In2TeSe in Cm, -0.8% strain applied along the [100] axis
functional: HSE06@PBE
calculated minimum direct energy gap: 0.762 eV

HfZrSi2O8 in I-4
functional: HSE06@PBE
calculated minimum direct energy gap: 6.596 eV

B2AsSb in R3m, -1% strain applied along the [0001] axis
functional: PBEsol
calculated minimum direct energy gap: 1.423 eV

strontium gallium vanadium oxide Sr2GaVO6 in Fm-3m
functional: HSE06
calculated minimum direct energy gap: 2.924 eV